Computed values

| formula | symmetry | system | theory | remark | core-site defect level (+2/+1) above bulk E_v [eV] | core-site defect level (+1/0) above bulk E_v [eV] |
|---|---|---|---|---|---|---|
| cubic gallium arsenide | F4̄3m, no. 216 | Ga-site P in the core of the 90° Ga-core Shockley partial, Burgers vector 1/6⟨112⟩, line along ⟨110⟩, glide plane (111), core structure: glide set, with the double-period reconstruction, one defect per 16.0 Å of line | r2SCAN | not checked against measurements; includes the potential of a charged line, which depends on the cell | 0.59 | 0.75 |